Calculated properties

Crystal & Symmetry & Theory & Remark & Result \\
\hline
Ti2W5 & R-3m, No. 166 & HSE & - & softest optical mode frequency at q = 0 (negative if unstable) 134.2 cm⁻¹ \\
Re3Si4 & I4/mmm & HSE & - & atomic volume 12.9 Å³ per atom \\
La2IrPd & Amm2 & PET-OMat-S (machine-learned potential) & - & E_form -0.78 eV atom⁻¹ \\
MnRu2Ga & R-3m, No. 166 & rev-vdW-DF2 & - & DOS within ~0.4 eV of EF 0.470 states/eV per atom; largest atomic spin magnetic moment 2.451 μB \\
KNa4CuO2Se & P4/mmm, No. 123 & GGA-PBEsol & doubtful: two programs disagree under PBEsol & double refraction (ne − no) 0.036 \\
BaMgAsBr & P4/nmm, No. 129 & TASK & - & calculated bandgap energy 2.68 eV \\
CaAgSi3 & I4mm & GGA-PBEsol & doubtful & c-axis Drude plasma frequency 2.609 eV; product of resistivity and electron mean free path along the c direction 51.79 10⁻¹⁶ Ω m² \\
La2PSb & R-3m, No. 166 & HISS & - & calculated bandgap energy 0.00 eV \\